Simulation summary

* GaAlAs2 (P-4m2) with Si on 12.5% of the Ga sites (1.4×10²¹ cm⁻³), ordered alloy, periodic array of neutral dopants, at the undoped r2SCAN lattice, no spin-orbit coupling: HSE06 on r²SCAN geometries (remark: this method missed its lab check; the sampled k-points may miss some valleys) rise of the absorption edge (undoped host with as many electrons in jellium) 0.457 eV, optical effective mass (undoped host with as many electrons in jellium) 0.354 m_e, unscreened plasma energy (undoped host with as many electrons in jellium) 2.31 eV
* ZnTe (F-43m) with Cl replacing 1.56% of the Te atoms (2.8×10²⁰ cm⁻³), neutral dopants in a periodic supercell, lattice constants fixed at the undoped r2SCAN+rVV10 values, without SOC: TASK on r²SCAN geometries (remark: the same calculation in HSE06 missed its lab check) rise of the absorption edge (undoped host with as many electrons in rigid bands) 0.432 eV, optical effective mass (undoped host with as many electrons in rigid bands) 0.251 m_e, unscreened plasma energy (undoped host with as many electrons in rigid bands) 1.24 eV
* ZnO (P63mc) with Ge on 2.78% of the Zn sites (1.2×10²¹ cm⁻³), periodic array of neutral dopants, at the undoped r2SCAN lattice, site symmetry 3m, no spin-orbit coupling: HSE06 on r²SCAN geometries (remark: this method missed its lab check; another form is close in energy, and other methods may prefer it) rise of the absorption edge (undoped host with as many electrons in rigid bands) 1.887 eV, optical effective mass (undoped host with as many electrons in rigid bands) 0.533 m_e, unscreened plasma energy (undoped host with as many electrons in rigid bands) 2.47 eV
* InSb (F-43m) with Sn replacing 6.25% of the In atoms (9.0×10²⁰ cm⁻³), neutral dopants in a periodic supercell, lattice constants fixed at the undoped r2SCAN+rVV10 values, without SOC: r2SCAN meta-GGA (remark: the same calculation in HSE06 missed its lab check) rise of the absorption edge (undoped host with as many electrons in rigid bands) 1.156 eV, optical effective mass (undoped host with as many electrons in rigid bands) 0.205 m_e, unscreened plasma energy (undoped host with as many electrons in rigid bands) 2.46 eV